DFT results

Within r2SCAN meta-GGA, BaYAlO4 in Imma (on the lattice of BaScAlO4) is found to have a calculated energy band gap of 2.76 eV.